Calculated properties

At the r²SCAN level, TiCu4Zn (F-43m) shows a cell volume per atom of 13 Å^3/atom.
At the r2SCAN+rVV10 level, PtTl₂Cl₆ (Fm3̄m, #225) shows an energy separation ΔE to the next valence band of 0.00 eV.
At the r2SCAN+rVV10 level, Ag₂Ba₃ (I4/mmm, #139) shows a Ba 5d partial density of states at the Fermi level per eV per Ba atom of 1.16 and an Ag 4d partial density of states at the Fermi level per eV per Ag atom of 0.034.
At the HSE06 level, LiYAs2O7 (C2) shows a theoretical bandgap energy of 5.8 eV.
According to r²SCAN, Sn₂Co₂Sc₂C (C2/m, #12) has a net magnetic moment μ of 0.0 μ_B/atom.
According to r2SCAN+rVV10, K₈OI₃Br₃ (R3̄m, #166) has a density of states effective mass for electrons of 0.47 m0, a CB effective density of states at 300 K of 8e+18 per cm³, an energy distance from the lowest conduction band to the next of 1.05 eV, a valence-band density-of-states effective mass of 23 m0, an effective density of states in the valence band at 300 K of 2.9e+21 per cm³ and an energy separation ΔE to the next valence band of 0.00 eV.
At the r2SCAN+rVV10 level, TlNaBr₂ (R3̄m, #166) shows a shortest Na–Br distance of 2.98 Å and a shortest Tl–Br distance of 3.29 Å.
According to r²SCAN, rhombohedral Ni₇La₂ has a number of 5d electrons per lanthanum atom in filled states of 2.6, an EF-referenced center of mass of the occupied La 5d partial DOS of -2.85 eV, a number of 4f electrons per lanthanum atom in filled states of 0.3, an EF-referenced center of mass of the occupied La 4f partial DOS of -1.87 eV, a number of 3d electrons per nickel atom in filled states of 8.8 and an EF-referenced center of mass of the occupied Ni 3d partial DOS of -1.87 eV.
According to r²SCAN, CaSeO₄ (I4₁/amd, #141) has an EFG Vzz (Ca) of -0.83 ×10²¹ V/m², an EFG asymmetry parameter η at the Ca site of 0.00, an abs(CQ) for Ca of 0.820 MHz, a highest pure quadrupole resonance frequency of calcium of 0.176 MHz, an EFG Vzz (Se) of -0.50 ×10²¹ V/m² and an EFG asymmetry parameter η at the Se site of 0.00.
According to r²SCAN, MnCu4Zn5 (P4/mmm) has an elastic stiffness C11 of 149 GPa, an elastic stiffness C12 of 103 GPa, an elastic stiffness C13 of 118 GPa, an elastic stiffness C33 of 135 GPa, an elastic stiffness C44 of 96.7 GPa and an elastic stiffness C66 of 85.5 GPa.
At the r2SCAN shifted to the HSE06 gap level, AlNaF₅ (C2/c, #15) shows a refractive index n at 589 nm for polarisation normal to (100) of 0.11, a RI at 589 nm (along b) of 0.14 and a refractive index along the c axis at 589 nm of 1.24.
According to r²SCAN, MgNiRh (Imma) has an ε2^inter(3 eV) of 10 and an ε2^inter(5 eV) of 6.4.